DFT results

## gaseous Se(SMe)2, name: bis(methanethiolato)selenium
binary-encounter-Bethe (BEB) theory on Hartree-Fock orbitals with an ωB97M-V threshold results
remark: not checked against measurements
total ionisation cross section σ_ion for 70 eV electrons: 17.2 Å²
total ionisation cross section σ_ion for 100 eV electrons: 16.2 Å²
total ionisation cross section σ_ion for 200 eV electrons: 12.2 Å²
total ionisation cross section σ_ion for 500 eV electrons: 6.91 Å²
total ionisation cross section σ_ion for 1000 eV electrons: 4.12 Å²

## gaseous RuH2(PF3)4⁻, doublet, anion of: dihydridotetrakis(trifluorophosphine)ruthenium
ωB97X-D3(BJ) results
central atom–ligand distance d(Ru–H): 1.628 Å
shortest centre–ligand Ru–P bond distance: 2.165 Å
largest Ru–P separation between centre and ligand: 2.344 Å
angle H-Ru-H: 81 deg
smallest H–Ru–P bond angle: 81 deg
largest angle subtended at Ru by H and P: 170 deg

## Si(100)-2×1 surface with one OH and one H per dimer and all OH groups aligned on one side of the row, reaction O-H* + MgCp2 → O-Mg(C5H5)* + CpH (first ligand exchange), computational cell spanning 1.18 nm^2
rev-vdW-DF2//r2SCAN+rVV10 results
remark: not checked against measurements; a ligand has slipped in that state
pre-reaction adsorption energy (negative = energetically favorable): -0.74 eV

## CO2 adsorbate on the Ti-terminated face of bare TiN(111), coverage 1.08 per nm², reacted: split into CO (on Ti) and O (on Ti), 1 C-O bond opened
rev-vdW-DF2 results
remark: the same calculation in r2SCAN+rVV10 missed its lab check; other products may be lower
reactive chemisorption energy, gas-phase reference (negative = exothermic): -5.66 eV

## *CHCHCHCHCH + *O → *CHCHCHCHC + *OH on Ru(10-11)
harmonic transition-state theory on optB88-vdW//rev-vdW-DF2 results
remark: the same calculation in rev-vdW-DF2 missed its lab check on barriers
log10 of the forward reaction rate per site in s⁻¹ at unit coverages and 200 °C: 0.9
log10 of the forward reaction rate per site in s⁻¹ at unit coverages and 300 °C: 3.0
log10 of the forward reaction rate per site in s⁻¹ at unit coverages and 400 °C: 4.6
common logarithm of the rate constant of the back reaction in s⁻¹ per site, at 300 °C and unit coverages: 2.4

## P42/nmc tetragonal HfO2, Al on 6.25% of cation sites, compensating O vacancies on 1.56% of O sites, polar-phase (001) in-plane lattice, ε∥ = -3%, this phase in its lowest-energy epitaxial orientation, single quasirandom Hf30Al2O63 supercell
PBEsol results
remark: not checked against measurements; the tetragonal cell is distorted, and is tetragonal only on average
calculated electronic band gap (counting any defect levels): 4.1 eV

## Ruddlesden-Popper Sr5Ti4O13, (001) film at +2% biaxial strain, space group Cmc21, the ideal Ruddlesden-Popper cell's axes a ≤ b
r2SCAN+rVV10 results
remark: not checked against measurements
a: 3.971 Å
lattice parameter b: 3.971 Å
unit-cell dimension c: 35.405 Å
V/f.u.: 279.09 Å³
mean interoctahedral B–X–B bond angle: 172.9 deg

## 4-layer stack of InSe in AbbA BccB CaaC AccA stacking, stacking listed bottom to top, anions in uppercase
rev-vdW-DF2 with spin-orbit coupling results
remark: not checked against measurements
vacuum-aligned VBM (upper-side vacuum as zero, at 0.15 of the Γ-to-K path): -5.616 eV
layer 1 character of the valence-band maximum (bottom layer = 1): 17 %
layer 2 character of the valence-band maximum (bottom layer = 1): 36 %
layer 3 character of the valence-band maximum (bottom layer = 1): 33 %
layer 4 character of the valence-band maximum (bottom layer = 1): 14 %
energy of the conduction band bottom at the zone centre with the top-side vacuum level set to zero: -5.032 eV

## Ba3CrN3 (P63/m), r2SCAN structure
r2SCAN results
remark: the structure isn't fully relaxed
ballistic conductance per unit area across the (0001) plane: 0.129 ×10¹⁵ S/m²
ballistic conductance per unit area across the (10-10) plane: 0.0152 ×10¹⁵ S/m²
ballistic conductance per unit area across the (11-20) plane: 0.0150 ×10¹⁵ S/m²
ballistic conductance per unit area across the (10-11) plane: 0.103 ×10¹⁵ S/m²

## clean W(100) surface, one impact of a neutral 15 eV He atom, incident along the normal, on a line that passes 0.42 Å from W at the top and 1.76 Å from W 1.5 Å below the top, slab at 0 K, at the moment of the greatest force on the projectile
r2SCAN molecular dynamics results
remark: one trajectory, not a mean
force acting on the projectile: 60.8 eV/Å
distance from the impinging particle to its closest tungsten neighbor: 1.12 Å
depth z of the projectile (z = 0 at the topmost host atom, z > 0 below): -1.01 Å
kinetic energy (KE) of the impinging particle: 1.80 eV

## Pt(CH3)(ad) + H(ad) → Pt(ad) + CH4(ad) on Pt(111)
r2SCAN+rVV10//rev-vdW-DF2 results
remark: this method puts whole depositions too far uphill
reaction energy with each species adsorbed separately: 0.49 eV

## amorphous Al2O3 surface bearing 7.2 OH groups per nm², PH3 adsorbed, supercell area 1.11 nm², p_gas = 10 Pa
transition-state theory on ωB97M-V//r2SCAN+rVV10 results
remark: not checked against measurements; includes a surface proton's move; one patch of a glass that a learned potential made; the slab has a lower form
log10 θeq of the intact molecule at 250 °C, neglecting reactions: -6.7

## bare Cu(111) surface, ordered monolayer of the carboxylic acid C7H6O2 (R-COOH → RCOO* + ½ H2, R = phenyl)
rev-vdW-DF2 results
remark: this kind of calculation missed its lab check
most stable coverage by energy per molecule (among 3.64, 4.55 and 5.21): 4.55 molecules/nm²

## gaseous Hf(O)H2⁺, doublet, rearranged, cation of: dihydridooxohafnium
ωB97X-D3(BJ) results
hafnium–oxygen distance: 1.827 Å
shortest hafnium–hydrogen distance: 1.796 Å

## reaction [Ni(H2O)6]²⁺ + C3H3N2⁻ ⇌ [Ni(C3H4N2)(OH)(H2O)4]⁺ + H2O in aqueous solution, ligand, in any protonation state: imidazole
PBE0-D3(BJ)/SMD//B3LYP-D4 with 12 explicit outer waters results
remark: the same calculation in ωB97M-V/SMD missed its lab check; the method's mean absolute error on like measurements is 2.2 log units
log₁₀ K_bind (25 °C): 13.0

## SrHg2 (P6/mmm), r2SCAN structure
r2SCAN with spin–orbit coupling + Boltzmann transport with a constant mean free path results
remark: not checked against measurements; the lattice has imaginary phonons at 295 K in one or more functionals
orbital contribution to the transverse MR ratio (3-axis avg., B·λ = 100 T·nm): 1.4 %
orbital contribution to the transverse MR ratio (3-axis avg., B·λ = 1000 T·nm): 33 %
ordinary (orbital) longitudinal magnetoresistance averaged over three axes at a field–mean-free-path product of 100 T nm: 0.36 %
ordinary (orbital) longitudinal magnetoresistance averaged over three axes at a field–mean-free-path product of 1000 T nm: 9.4 %

## the gas-phase dissociative electron attachment e⁻ + GaMeBr2 → GaMeBr + Br⁻
B2GP-PLYP-D3(BJ)//ωB97X-D3(BJ) results
remark: not checked against measurements
thermodynamic threshold energy at 0 K: 0.55 eV

## wurtzite gallium mononitride (No. 186), Ti interstitial migration, path: the lowest for long-range travel within one plane, charge +3
r2SCAN results
remark: the supercell may bias an open shell's anisotropy; not checked against measurements
lowest eigenvalue of the saddle-point elastic dipole tensor relative to the orientation-averaged ground state (positive for lattice expansion): -3.9 eV
middle eigenvalue of ΔP = P_saddle − ⟨P_ground state⟩, with ⟨ ⟩ the average over orientations (positive for lattice expansion): 6.5 eV
ΔP_max, largest principal elastic dipole of the transition state after subtracting the orientation-averaged ground-state dipole (positive for dilatation of the crystal): 12.3 eV

## amorphous In-Ga-Zn-O (In:Ga:Zn = 2:1:2), O atom (bonded to 1 In and 2 Zn; to 1 In, 1 Ga and 2 Zn without the defect; 3.40 Å from the defect) at interstitial H (charge +1; as a hydroxyl; nearest metals Ga at 2.4 Å, In at 2.4 Å, In at 2.7 Å, Zn at 2.8 Å and Zn at 3.0 Å)
r2SCAN results
remark: such values missed their lab check; a learned potential made the glass
¹⁷O QCC (C_Q): 4.02 MHz
electric field gradient asymmetry parameter: 0.55

## Nb(110) with 3.3 F per nm² on its terrace, etch step *NbF3 + *F → NbF4(g) (the Nb is an adatom, and takes F from the terrace), 1.23 nm² cell
rev-vdW-DF2//r2SCAN+rVV10 results
remark: not checked against measurements; the initial surface has a lower form
ΔE_reaction (product adsorbed, most stable form found): -0.19 eV

## polar orthorhombic (Pca21) Hf0.5Zr0.5O2, (111) film at 0% biaxial strain, one quasi-random Hf16Zr16O64 cell, single domain, axis 1 the long one and 3 along the polarization as counted from fluorite
PBEsol results
remark: not checked against measurements
effective piezoelectric coefficient d33,f of a clamped film along the film normal: -2.06 pm/V

## [Al(CH3O3S)(H2O)5]2+ cation in aqueous media, octahedral, singlet, ligand bound by 1 sulfuryl O; ligand, in any protonation state: methanesulfonate
B3LYP-D4/C-PCM with no outer waters results
length of the O–H bond to the most positive H atom: 0.973 Å
ZPE: 472.5 kJ/mol
coordination number of Al: 6

## gas-phase dissociative electron attachment e⁻ + AlMe(nPr) → Al(nPr) + CH3⁻
PBE0-D3(BJ)//ωB97X-D3(BJ) results
remark: not checked against measurements
thermodynamic threshold energy at 0 K: 2.09 eV

## hafnium(III) nitride (HfN) (No. 225), V_N–F complex
RPBE on rescaled r2SCAN geometries results
remark: not checked against measurements
log10 of the vacancy concentration per host atom required to trap 50% of the F at 100 °C: -31.8
log10 of the vacancy concentration per host atom required to trap 50% of the F at 400 °C: -18.3
log10 of the vacancy concentration per host atom required to trap 50% of the F at 800 °C: -12.1